Computed values

ordered CaAu2Ga0.5Al1.5 [P-4m2, #115]
functional: DFT (r2SCAN)
elastic constant (C11): 128 GPa
elastic constant (C12): 50.8 GPa
elastic constant (C13): 77.7 GPa
elastic constant (C33): 131 GPa
elastic constant (C44): 28.3 GPa
elastic constant (C66): 21.6 GPa

ScMgAuIn [F-43m]
functional: DFT (r2SCAN)
elastic constant (C11): 96.3 GPa
elastic constant (C12): 76.3 GPa
elastic constant (C44): 54.3 GPa

Ca5VO6 [C2/m, #12]
functional: r2SCAN+U
elastic constant (C46): 10.1 GPa

Zn2Ta2O7 [C2/c, #15]
functional: DFT (r2SCAN)
remark: elastically unstable
elastic constant (C11): 204 GPa
elastic constant (C12): 77.2 GPa
elastic constant (C13): 83.4 GPa
elastic constant (C22): 81.3 GPa
elastic constant (C23): 42.3 GPa
elastic constant (C33): 125 GPa

MnCr2GeS6 [R3, #146]
functional: DFT (r2SCAN)
elastic constant (C15): 2.1 GPa

LaCo3Si7 [R-3c]
functional: DFT (r2SCAN)
elastic constant (C11): 292 GPa
elastic constant (C12): 84.0 GPa
elastic constant (C13): 61.6 GPa
elastic constant (C33): 367 GPa
elastic constant (C44): 113 GPa
elastic constant (C14): -4.9 GPa

TbRhIn [P-62m, #189]
functional: DFT (r2SCAN)
elastic constant (C11): 147 GPa
elastic constant (C12): 94.1 GPa
elastic constant (C13): 89.2 GPa
elastic constant (C33): 130 GPa
elastic constant (C44): 45.2 GPa

MoP4O12 [P-1, #2]
functional: r2SCAN+U
elastic constant (C11): 88.6 GPa
elastic constant (C12): 26.5 GPa
elastic constant (C13): 19.4 GPa
elastic constant (C22): 76.2 GPa
elastic constant (C23): 19.0 GPa
elastic constant (C33): 44.1 GPa

Sc6RuTe2 [P-62m, #189]
functional: DFT (r2SCAN)
remark: elastically unstable
elastic constant (C11): 88.8 GPa
elastic constant (C12): 95.7 GPa
elastic constant (C13): 45.7 GPa
elastic constant (C33): 120 GPa
elastic constant (C44): 55.5 GPa

La3In2 [Immm, #71]
functional: DFT (r2SCAN)
elastic constant (C11): 86.6 GPa
elastic constant (C12): 36.5 GPa
elastic constant (C13): 32.6 GPa
elastic constant (C22): 97.3 GPa
elastic constant (C23): 32.8 GPa
elastic constant (C33): 41.2 GPa

Y2Ni2Sb [P4/mbm, #127]
functional: DFT (r2SCAN)
elastic constant (C11): 153 GPa
elastic constant (C12): 58.0 GPa
elastic constant (C13): 64.7 GPa
elastic constant (C33): 146 GPa
elastic constant (C44): 34.4 GPa
elastic constant (C66): 30.1 GPa

Sr3La4O9 [Cc, #9]
functional: DFT (r2SCAN)
elastic constant (C44): 51.4 GPa
elastic constant (C55): 43.1 GPa
elastic constant (C66): 38.8 GPa
elastic constant (C15): -2.7 GPa
elastic constant (C25): -3.1 GPa
elastic constant (C35): 1.7 GPa

Sr4Cu3Mn2O4S4 [Ibam, #72]
functional: DFT (r2SCAN)
elastic constant (C44): 56.7 GPa
elastic constant (C55): 57.7 GPa
elastic constant (C66): 62.4 GPa

Au8In2Bi [P-1, #2]
functional: DFT (r2SCAN)
elastic constant (C24): -0.4 GPa
elastic constant (C25): -2.7 GPa
elastic constant (C26): -0.1 GPa
elastic constant (C34): 0.1 GPa
elastic constant (C35): 4.5 GPa
elastic constant (C36): 0.1 GPa

V3Ru4Zn [Pmmm]
functional: DFT (r2SCAN)
elastic constant (C11): 398 GPa
elastic constant (C12): 178 GPa
elastic constant (C13): 180 GPa
elastic constant (C22): 384 GPa
elastic constant (C23): 173 GPa
elastic constant (C33): 404 GPa

RbNaHfF6 [P-31c, #163]
functional: DFT (r2SCAN)
elastic constant (C11): 41.7 GPa
elastic constant (C12): 23.4 GPa
elastic constant (C13): 15.0 GPa
elastic constant (C33): 23.1 GPa
elastic constant (C44): 12.4 GPa
elastic constant (C15): 4.4 GPa

VWO4 [Cmmm, #65]
functional: r2SCAN+U
elastic constant (C44): 113 GPa
elastic constant (C55): 40.3 GPa
elastic constant (C66): 48.8 GPa

MgPt3Zn2 [P4/mmm, #123]
functional: DFT (r2SCAN)
elastic constant (C11): 294 GPa
elastic constant (C12): 88.2 GPa
elastic constant (C13): 148 GPa
elastic constant (C33): 213 GPa
elastic constant (C44): 88.4 GPa
elastic constant (C66): 64.8 GPa

C14H14N2NiO5S2 [P-1, #2]
functional: r2SCAN+rVV10
elastic constant (C24): 6.8 GPa
elastic constant (C25): 0.8 GPa
elastic constant (C26): -2.5 GPa
elastic constant (C34): -0.3 GPa
elastic constant (C35): 3.3 GPa
elastic constant (C36): -1.3 GPa

ZnAl3 [R-3m, #166]
functional: DFT (r2SCAN)
elastic constant (C11): 147 GPa
elastic constant (C12): 67.2 GPa
elastic constant (C13): 62.2 GPa
elastic constant (C33): 149 GPa
elastic constant (C44): 35.8 GPa
elastic constant (C14): 3.8 GPa

FeRuSb4 [P2/m, #10]
functional: DFT (r2SCAN)
elastic constant (C44): 48.4 GPa
elastic constant (C55): 110 GPa
elastic constant (C66): 87.3 GPa
elastic constant (C15): -4.6 GPa
elastic constant (C25): -1.5 GPa
elastic constant (C35): 3.1 GPa

CsBSe3 [P2_1/c, #14]
functional: r2SCAN+rVV10
elastic constant (C11): 25.4 GPa
elastic constant (C12): 10.5 GPa
elastic constant (C13): 11.8 GPa
elastic constant (C22): 32.2 GPa
elastic constant (C23): 7.9 GPa
elastic constant (C33): 53.1 GPa

Nb4AlC3 [P6_3/mmc, #194]
functional: DFT (r2SCAN)
elastic constant (C11): 442 GPa
elastic constant (C12): 129 GPa
elastic constant (C13): 135 GPa
elastic constant (C33): 362 GPa
elastic constant (C44): 167 GPa

Er4PdGa12 [Im-3m, #229]
functional: DFT (r2SCAN)
elastic constant (C11): 168 GPa
elastic constant (C12): 50.9 GPa
elastic constant (C44): 61.4 GPa

cubic Na3SbS4
functional: DFT (r2SCAN)
remark: elastically unstable
elastic constant (C11): 45.3 GPa
elastic constant (C12): 14.4 GPa
elastic constant (C44): -0.8 GPa

Sr2Ru2Ge2C [C2/m, #12]
functional: DFT (r2SCAN)
elastic constant (C46): 2.8 GPa

Cs2PdF6 [Fm-3m, #225]
functional: DFT (r2SCAN)
elastic constant (C11): 27.0 GPa
elastic constant (C12): 12.8 GPa
elastic constant (C44): 7.4 GPa

Cs2Mg(H2P2O7)2·2H2O [P-1, #2]
functional: DFT (r2SCAN)
elastic constant (C24): 1.6 GPa
elastic constant (C25): 2.8 GPa
elastic constant (C26): 0.8 GPa
elastic constant (C34): 1.6 GPa
elastic constant (C35): 4.7 GPa
elastic constant (C36): 3.6 GPa

La3Al2Si4 [C2/m, #12]
functional: DFT (r2SCAN)
elastic constant (C46): 12.1 GPa

C11H5F4NO [P-1, #2]
functional: r2SCAN+rVV10
elastic constant (C45): -8.2 GPa
elastic constant (C46): 7.8 GPa
elastic constant (C56): -2.9 GPa

LaMgFe2Al7 [Pbam, #55]
functional: DFT (r2SCAN)
elastic constant (C44): 85.1 GPa
elastic constant (C55): 80.4 GPa
elastic constant (C66): 56.1 GPa

YAuZnGa2 [I-4m2, #119]
functional: DFT (r2SCAN)
elastic constant (C11): 150 GPa
elastic constant (C12): 50.0 GPa
elastic constant (C13): 85.5 GPa
elastic constant (C33): 157 GPa
elastic constant (C44): 42.4 GPa
elastic constant (C66): 35.6 GPa